Calculations on monoclinic Th(C2O4)2·4H2O (C2/c) with r²SCAN+rVV10 yield a formation energy from the elements of -1.50 eV atom⁻¹.

With r²SCAN+rVV10, we obtain for BaSc2P2 (P-3m1) a formation energy from the elements of -1.29 eV atom⁻¹.

With r2SCAN, we obtain for monoclinic Y5Sc4Mg (P2/m) a formation energy from the elements of 0.03 eV atom⁻¹.

With r2SCAN, we obtain for monoclinic Na2GaAs2 (C2/m) a formation energy from the elements of -0.47 eV atom⁻¹.

Calculations on tetragonal ErBi2O4I (P4/mmm) with r2SCAN yield a formation energy from the elements of -2.12 eV atom⁻¹.

Calculations on SnNb3Se6 (P6322) with r2SCAN yield a formation energy from the elements of -0.93 eV atom⁻¹.

Calculations on cubic K2ZrOsO6 (Fm-3m) with r2SCAN yield a formation energy from the elements of -2.23 eV atom⁻¹.

Calculations on orthorhombic Li8Sm7Ge10 (Cmmm) with r2SCAN yield a formation energy from the elements of -0.78 eV atom⁻¹.

With r2SCAN, we obtain for monoclinic Au2GeP2 (C2/m) a formation energy from the elements of -0.10 eV atom⁻¹.

With r2SCAN, we obtain for Y2TaRu5Si2 (P4/mbm) a formation energy from the elements of -0.73 eV atom⁻¹.

Calculations on tetragonal Ru4PtGa5 (P4/mmm) with r2SCAN yield a formation energy from the elements of -0.40 eV atom⁻¹.

Calculations on orthorhombic Ba6SbSe4 (Cmcm) with r²SCAN+rVV10 yield a formation energy from the elements of -2.01 eV atom⁻¹.

Calculations on cubic Ca6Ir7Al16 (Fm-3m) with r2SCAN yield a formation energy from the elements of -0.82 eV atom⁻¹.

With r2SCAN, we obtain for hexagonal BaAu2Ga3 (P6/mmm) a formation energy from the elements of -0.46 eV atom⁻¹.

Calculations on monoclinic TaNb2S6 (C2/m) with r²SCAN+rVV10 yield a formation energy from the elements of -1.19 eV atom⁻¹.

Calculations on monoclinic LaNiZn (C2/m) with r2SCAN yield a formation energy from the elements of -0.38 eV atom⁻¹.

With r2SCAN, we obtain for orthorhombic GdVB4 (Pbam) a formation energy from the elements of -0.72 eV atom⁻¹.

With r2SCAN, we obtain for tetragonal Ca2Zn7In (P-4m2) a formation energy from the elements of -0.27 eV atom⁻¹.

With r2SCAN, we obtain for BaMg6Al3 (P21/c) a formation energy from the elements of -0.05 eV atom⁻¹.

Calculations on cubic IrZn6 (Fm-3m) with r2SCAN yield a formation energy from the elements of -0.16 eV atom⁻¹.

Calculations on monoclinic BaBiCuSe3 (P2_1/m) with r²SCAN+rVV10 yield a formation energy from the elements of -1.04 eV atom⁻¹.

With r2SCAN, we obtain for orthorhombic LaCrN2 (Cmce) a formation energy from the elements of -1.10 eV atom⁻¹.

With r2SCAN, we obtain for orthorhombic Nb2FeRh5 (Pbam) a formation energy from the elements of -0.49 eV atom⁻¹.

Calculations on monoclinic Ca2IrGa2 (C2/c) with r2SCAN yield a formation energy from the elements of -0.61 eV atom⁻¹.

Calculations on monoclinic SrSn(PO4)2 (C2/c) with r2SCAN yield a formation energy from the elements of -2.58 eV atom⁻¹.

With r²SCAN+rVV10, we obtain for monoclinic La6TeSe2S3 (C2/m) a formation energy from the elements of -2.29 eV atom⁻¹.

With r2SCAN, we obtain for HgCr(SeO4)2 (C2/m) a formation energy from the elements of -0.91 eV atom⁻¹.

With r2SCAN, we obtain for hexagonal Nd(ClO4)3 (P6_3/m) a formation energy from the elements of -0.58 eV atom⁻¹.

Calculations on triclinic CsNaFeBr4 (P-1) with r²SCAN+U+rVV10 yield a formation energy from the elements of -1.44 eV atom⁻¹.

Calculations on V2Pd6Au (Fmmm) with r2SCAN yield a formation energy from the elements of -0.24 eV atom⁻¹.

With r2SCAN, we obtain for monoclinic Ag4AsSe3 (Cc) a formation energy from the elements of -0.05 eV atom⁻¹.

Calculations on rhombohedral CaZn2TeO6 (R3) with r2SCAN yield a formation energy from the elements of -1.83 eV atom⁻¹.